DFT results

Task: estimate the PBEsol+DMFT result for the F_O defect in MgMnC2O6 (#148) (substituted fraction x = 1/18).
Answer: largest screened d-shell local moment in the paramagnetic phase 4.875 Bohr magnetons and instantaneous d-shell moment (maximum over sites) 4.888 Bohr magnetons

Task: estimate the PBEsol+DMFT result for RuCoNiAl (#119).
Answer: largest screened d-shell local moment in the paramagnetic phase 0.858 Bohr magnetons and instantaneous d-shell moment (maximum over sites) 1.626 Bohr magnetons

Task: estimate the PBEsol+DMFT result for a neutral O vacancy (next to 1 Mg, 2 Rh and 1 Zn) in MgRh3Zn2O8 (R-3m) (28-atom cell).
Answer: largest screened d-shell local moment in the paramagnetic phase 0.112 Bohr magnetons and instantaneous d-shell moment (maximum over sites) 1.119 Bohr magnetons

Task: estimate the PBEsol+DMFT result for a neutral O vacancy in MnO2 (Pnnm) (24-atom cell).
Answer: largest screened d-shell local moment in the paramagnetic phase 3.666 Bohr magnetons and instantaneous d-shell moment (maximum over sites) 3.792 Bohr magnetons

Q: What does PBEsol+DMFT give for beta-molybdenum digermanide?
A: The largest screened d-shell local moment in the paramagnetic phase is 0.052 Bohr magnetons, the instantaneous d-shell moment (maximum over sites) is 1.711 Bohr magnetons and the quasiparticle mass enhancement 1/Z is 1.069.

Task: estimate the PBEsol+DMFT result for the (110) surface of MnRh2Ga (Fm-3m) (8.4 Å film).
Answer: largest screened d-shell local moment in the paramagnetic phase 4.090 Bohr magnetons and instantaneous d-shell moment (maximum over sites) 4.174 Bohr magnetons

Task: estimate the PBEsol+DMFT result for ordered WVS2.5Te1.5 (#156).
Answer: largest screened d-shell local moment in the paramagnetic phase 0.667 Bohr magnetons and instantaneous d-shell moment (maximum over sites) 1.937 Bohr magnetons

Task: estimate the PBEsol+DMFT result for the V_Co (q = 0) defect in Zr2Ir2CoNiAl2 (#115) (simulation box of 32 atoms).
Answer: largest screened d-shell local moment in the paramagnetic phase 0.750 Bohr magnetons and instantaneous d-shell moment (maximum over sites) 1.542 Bohr magnetons

Task: estimate the PBEsol+DMFT result for substitutional vanadium on the Cd site in wurtzite cadmium selenide (substituted fraction x = 1/18).
Answer: largest screened d-shell local moment in the paramagnetic phase 2.897 Bohr magnetons and instantaneous d-shell moment (maximum over sites) 3.014 Bohr magnetons

Task: estimate the PBEsol+DMFT result for Cu2NiSiO5 (#12).
Answer: largest screened d-shell local moment in the paramagnetic phase 1.889 Bohr magnetons and instantaneous d-shell moment (maximum over sites) 1.918 Bohr magnetons

Q: What does PBEsol+DMFT give for the (010) surface of AlNbO4 (C2/c) (10.1 Å film)?
A: The largest screened d-shell local moment in the paramagnetic phase is 0.018 Bohr magnetons and the instantaneous d-shell moment (maximum over sites) is 1.379 Bohr magnetons.

Q: What does PBEsol+DMFT give for the Zn_In defect in Ni3InN (#221) (substituted fraction x = 1/8)?
A: The largest screened d-shell local moment in the paramagnetic phase is 0.047 Bohr magnetons and the instantaneous d-shell moment (maximum over sites) is 1.018 Bohr magnetons.

Q: What does PBEsol+DMFT give for MnCr2GeS6 (#146)?
A: The largest screened d-shell local moment in the paramagnetic phase is 2.917 Bohr magnetons and the instantaneous d-shell moment (maximum over sites) is 3.192 Bohr magnetons.

Q: What does PBEsol+DMFT give for the Ge_Cu defect in copper metasilicate (#51) (substituted fraction x = 1/6) (remark: not the ground state)?
A: The largest screened d-shell local moment in the paramagnetic phase is 0.866 Bohr magnetons and the instantaneous d-shell moment (maximum over sites) is 0.939 Bohr magnetons.

Task: estimate the PBEsol+DMFT result for a neutral Pt vacancy (next to 4 Co and 8 Cu) in Co3Pt2Cu3 (Pmmm) (32-atom cell).
Answer: largest screened d-shell local moment in the paramagnetic phase 1.633 Bohr magnetons and instantaneous d-shell moment (maximum over sites) 1.866 Bohr magnetons

Q: What does PBEsol+DMFT give for Ag substituting for Pd in PdNiCuSn (Pmmm) (25% Ag)?
A: The largest screened d-shell local moment in the paramagnetic phase is 0.082 Bohr magnetons and the instantaneous d-shell moment (maximum over sites) is 0.961 Bohr magnetons.